Q: What does PET-MAD-S 1.6 (machine-learned potential) give for zinc-blende AsGa?
A: The bulk modulus is 63 GPa.
When it is measured, the bulk modulus is 76 GPa (polycrystal, 298 K).

Q: What does GGA-PBE give for orthorhombic ordered Ta0.25Nb0.75P [Pmm2]?
A: The formation energy is -1.0 eV per atom.

Task: estimate the SCAN result for monoclinic Br4CuIn [C2/m] (remark: doubtful).
Answer: hole mass (harmonic mean over directions) 2.182 m_e

Task: estimate the SevenNet-0 (machine-learned potential) result for rhombohedral GeO8Zr3 [R-3m].
Answer: lowest optical phonon at the zone centre (negative if imaginary) -172.4 cm⁻¹

Q: What does PET-OMAD-S+D3(BJ) (machine-learned potential) give for rhombohedral ordered In0.5Al0.5Sb [R3m]?
A: The energy relative to the Cm structure is 2.84 meV/atom.

Task: estimate the GGA-PBEsol result for PtPd [R-3m] (on the lattice of FePd).
Answer: density of states within about 0.2 eV of the Fermi level 1.528 states/eV per atom and mean Fermi velocity 4.139 10⁵ m/s

Q: What does PET-OMat-S (machine-learned potential) give for hexagonal ordered MnS0.5Se0.5 [P-6m2] (at 5 GPa)?
A: The volume is 16 Å³ per atom.

Q: What does LDA give for orthorhombic B2CoFe2Pt [Fmm2] (remark: doubtful)?
A: The magnetic moment is 0.7 μB per atom.